formula, case, functional, remark, result
free-standing (100) slab of polar orthorhombic (Pca21) HfO2 with 2 cation layers, "bare slab, in-plane cell relaxed, areas taken before relaxation, polar axis [001]", HSE06 on r²SCAN+rVV10 geometries, "not checked against measurements; the film left that phase as it relaxed, and what it became depends on the search; the k-mesh can miss a band edge", ionisation energy (mean of both faces) 9.54 eV; electron affinity (mean of both faces) 2.75 eV; calculated band gap (counting any surface states) 6.79 eV
free-standing (-111) slab of monoclinic (P21/c) HfO2 with 6 cation layers, "bare, doped with 1 Zr for Hf per 44 Å² cell, dopants in the second cation layer", r²SCAN+rVV10, not checked against measurements; the k-mesh can miss a band edge, ionisation energy (face near the dopants) 6.82 eV; ionisation energy (far face) 6.85 eV; electron affinity (face near the dopants) 2.68 eV; electron affinity (far face) 2.71 eV; calculated band gap (counting any surface states) 4.14 eV